First-principles data

Calculations on NiCl2(ads) on (Ni,Si)-terminated NiSi(111) (Si precoverage = 2.6 atoms/nm²) (1.16 nm² cell) with rev-vdW-DF2 (remark: it may split as it lands) yield a sum of net atomic Bader charges over the adsorbate of -1.36 e, a change in work function due to adsorption of 0.21 eV and a highest unscaled harmonic adsorbate frequency ω_max of 286 1/cm.

Calculations on the complex formed by a boron-for-aluminum substitution and a germanium-for-aluminum substitution (B_Al–Ge_Al) in AlN (charge -1, Cs symmetry) with RPBE at r2SCAN's lattice yield a d_min(B–N) at the defect of 1.395 Å.

With binary-encounter-Bethe (BEB) theory on Hartree-Fock orbitals with an ωB97M-V threshold, we obtain for gaseous Co(MeCp) (name: (methylcyclopentadienyl)cobalt) (remark: not checked against measurements) a 8 eV total electron ionisation (EI) cross-section of 0.278 Å², a 10 eV total electron ionisation (EI) cross-section of 1.23 Å² and a 12 eV total electron ionisation (EI) cross-section of 2.11 Å².

Calculations on O2Ti (space group P4_2/mnm) (rutile-type structure, in tension along [100], other stresses relaxed) with DFT-r2SCAN yield a separation of the titanium–oxygen neighbours most extended by the load at 0% applied tensile strain of 1.981 Å and a separation of the titanium–oxygen neighbours most extended by the load at 1% applied tensile strain of 1.986 Å.

With DD-PBE0 on r2SCAN geometries, we obtain for an additional nickel atom in the amorphous Al2SiO5 matrix (charge +3, Fermi level at mid-gap, mean over cells' lowest sites) (remark: not checked against measurements; a learned potential made the glass; an electronic state is unsure) a dissolution energy with respect to a free Ni atom of 0.40 eV.

With DD-r2SCAN, we obtain for the complex formed by a nitrogen monovacancy and hydrogen at an interstitial site (V_N–H_i) in β-N4Si3 (space group P6_3/m) (on the N site with 3 Si neighbours at a mean 1.74 Å, net spin 0 μB at charge 0 and 1 μB at charge -1, in a metastable form at charge 0) (remark: one charge is never the lowest (negative U); one vibration describes it poorly; from an extrapolated curve; such barriers missed their lab check, and real ones can be far lower) a classical electron-capture energy barrier from the crossing of the configuration-coordinate curves, initial charge 0 of 0.35 eV.

With rev-vdW-DF2, we obtain for Ta(CH3O)2(NH2)* → Ta(CH3O)2* + NH2* on the N-terminated ε-TaN(10-11) surface (remark: this method puts whole depositions too far uphill) a ΔrE for separately adsorbed species of -0.45 eV.

With PBE0-D3(BJ) on r2SCAN+rVV10 geometries, we obtain for the reaction Si-O + H2S → Si-SH + H-O of one molecule with one Si-O bond in PSG with a 1:8 P:Si atomic ratio (modeled as Si32P4O74) (at one 1.62 Å bond picked as typical, with the attacked Si bonded to 4 O, and the leaving O to 2 Si at an angle of 141° to the bond) (remark: the glass is a bond-switching model) a calculated zone-centre energy gap of the cell prior to the molecule's arrival of 7.85 eV, a calculated cell bandgap at the Γ point with the molecule adjacent, prior to reaction of 6.18 eV, a calculated zone-centre energy gap of the cell at the reaction's saddle point of 6.34 eV and a calculated Γ-point electronic gap of the cell in the reaction's final state of 5.86 eV.

Calculations on the elementary step CHC* + * → CH* + C* on Ir(100) with harmonic transition-state theory on optB88-vdW//rev-vdW-DF2 (remark: the same calculation in rev-vdW-DF2 missed its lab check on barriers) yield a log10(kf/s⁻¹) at 200 °C of -1.4, a log10(kf/s⁻¹) at 300 °C of 1.1, a log10(kf/s⁻¹) at 400 °C of 2.9 and a log10 kb (s⁻¹ per site, unit coverages) at 300 °C of -3.5.

Calculations on the first intermediate of Hf–O bond scission in Hf(OH)3-OHf(OH)3 (HfO2 cluster model) by aqueous HF2⁻ (3 further explicit waters, etchant at 1 mol/L, a path on which the metal first binds the new group; at this point: with the bond whole and a new group other than water on the metal) with B3LYP-D4/C-PCM yield a r(Hf–O_leaving) of 2.195 Å.

With LAK on r2SCAN geometries, we obtain for a Zn atom (bonded to 4 O; 3.92 Å from the defect) at an O vacancy with one H 2.5 Å away (charge -1; as H on metal; the missing O was bonded to 2 In and 1 Ga; the metals nearest to the vacant site are In at 1.4 Å, Ga at 1.6 Å, In at 2.2 Å, In at 3.2 Å and In at 3.5 Å) in amorphous In-Ga-Zn oxide (In:Ga:Zn = 10:1:1) (remark: such values missed their lab check; a learned potential made the glass; metals trap two of the electrons, and in HSE06 such forms are almost never as stable as charge +1) a C_Q(⁶⁷Zn) of 16.8 MHz.

With DFT-HSE06, we obtain for the complex formed by a boron-for-carbon substitution and a magnesium-for-silicon substitution (B_C–Mg_Si) in 4H-CSi (space group P6_3mc) (on the hexagonal site of Si and the quasi-cubic site of C, net spin 2 μB at charge +1 and 1 μB at charge 0, in a metastable form at charge +1) (remark: one charge is never the lowest (negative U)) a ΔQ (+1/0) of 0.76 amu^½ Å and a ΔR_max between charge states +1 and 0 of 0.06 Å.

With r2SCAN+rVV10, we obtain for polar orthorhombic ZrO2 (space group 29) with a cation-site Ti fraction of 12.5% (clamped to the polar phase's (001) plane at -2% biaxial strain, in its own lowest orientation, one quasi-random Zr28Ti4O64 cell) (remark: not checked against measurements) a relative energy with respect to the ferroelectric Pca2_1 film of -14.1 meV per formula unit.

With r2SCAN+rVV10, we obtain for the band of the antisymmetric Si-C stretch of CH3 bonded to Si (mixed with the Al-O stretch of OH bonded to two Al; 2 modes per cell) at the reacting site before the step O-SiMe3* + Al2Me6 → O-Al2Me5* + SiMe4 (earlier: SiMe3(NMe2) binds at O-H and loses NMe2 as HNMe2) on α-Al2O3(0001) (hydroxylated, bridging OH: 15.3 nm⁻²) (1.4 nm² cell) (remark: not checked against measurements) an IR intensity per cell from the dynamic dipole normal to the surface of 18 km/mol.

Calculations on a Ga atom (bonded to 4 O at 1.78 to 1.93 Å; 4.3 Å from the defect's centre; 1.1 Å into the amorphous InGaZnO4 from the interface) at C on O's site with added H (charge +5; 5.2 Å into the amorphous InGaZnO4 from the interface) in a stack of amorphous SiO2 on amorphous InGaZnO4 with DFT-HSE06 (remark: one small model of the interface; includes a wider rearrangement of the stack; an unsure alignment; atoms move off their sites) yield a ground-state IAO charge of Ga of 1.13 e.

With binary-encounter-Bethe (BEB) theory on Hartree-Fock orbitals with an ωB97M-V threshold, we obtain for gaseous LaCl2(NiPr2) (name: dichloro(diisopropylamido)lanthanum) (remark: not checked against measurements) a 50 eV total electron ionisation (EI) cross-section of 27.0 Å², a 70 eV total electron ionisation (EI) cross-section of 28.6 Å², a 100 eV total electron ionisation (EI) cross-section of 27.8 Å², a 200 eV total electron ionisation (EI) cross-section of 21.9 Å², a 500 eV total electron ionisation (EI) cross-section of 12.7 Å² and a 1000 eV total electron ionisation (EI) cross-section of 7.70 Å².